Calculated properties

We ran DFT-HSE06 on monoclinic Si5Se6 [C2/m] and found that its calculated band-gap energy is 0.00 eV.

When Ni3Ag2In [C2] is calculated with optPBE-vdW, the calculated band-gap energy is 0.00 eV.

We ran DFT-r2SCAN on orthorhombic NbNiSi3 [Cmmm] (uniaxial strain ∥ [001]: +1.6%) and found that its calculated band-gap energy is 0.00 eV.

When tetragonal BaHfPb2O6 [P4mm] is calculated with DFT-r2SCAN, the calculated band-gap energy is 0.71 eV.

We ran DFT (LDA) on monoclinic HfTiS2Se2 [P2/m] (constrained to the HfZrS2Se2 lattice) and found that its calculated band-gap energy is 0.16 eV.

When orthorhombic Ta2RuPt [Cmmm] (uniaxial strain ∥ [001]: -1.6%) is calculated with PBEsol+DMFT, the calculated band-gap energy is 0.00 eV.

We ran DSH on Ga2S2Te [I41md] and found that its calculated band-gap energy is 3.49 eV.

We ran DFT-HSE06 on tetragonal RhPt8 [I4/mmm] and found that its calculated band-gap energy is 0.00 eV.